DFT results

We ran HSE on Cr at the vanadium position (next to 4 Ti and 4 V) in IrV$_{2}$Ti (F$\bar{4}$3m, no. 216) (on 1 of 16 sublattice sites) and found that its density of states N(E) averaged over approximately E$_{F}$ ± 0.4 eV is 0.630 states/eV per atom.
We ran r²SCAN on a neutral missing N atom (site 3 of 4) in Al$_{3}$N$_{2}$As (P3m1, no. 156) (supercell size: 36 atoms) and found that its density of states N(E) averaged over approximately E$_{F}$ ± 0.4 eV is 0.172 states/eV per atom.
We ran GGA-PBEsol on Na at the Al position in H-phase AlTi$_{2}$N (on 1 of 8 sublattice sites) and found that its density of states N(E) averaged over approximately E$_{F}$ ± 0.4 eV is 0.529 states/eV per atom.
We ran r2SCAN+rVV10 on Ni substituting for Ir (next to 12 Ir) in RuIr7 (Fm-3m) (1 in 28) and found that its density of states N(E) averaged over approximately E$_{F}$ ± 0.4 eV is 0.926 states/eV per atom.
When Mo substituting for Nb (site 1 of 3) in Nb5Ru (C2/m) (1 in 20) is calculated with HSE12s, the density of states N(E) averaged over approximately E$_{F}$ ± 0.4 eV is 0.664 states/eV per atom.
When Sr at the vanadium position in D022 Al$_{3}$V (I4/mmm, no. 139) (on 1 of 9 sublattice sites) is calculated with BEEF-vdW, the density of states N(E) averaged over approximately E$_{F}$ ± 0.4 eV is 0.350 states/eV per atom.
When Nb3Mo2Co (P4/mmm) is calculated with r²SCAN, the density of states N(E) averaged over approximately E$_{F}$ ± 0.4 eV is 0.851 states/eV per atom.
We ran DFT-LDA on Sn$_{4}$Si$_{4}$C$_{3}$Ge$_{5}$ (P1, no. 1) and found that its density of states N(E) averaged over approximately E$_{F}$ ± 0.4 eV is 0.102 states/eV per atom.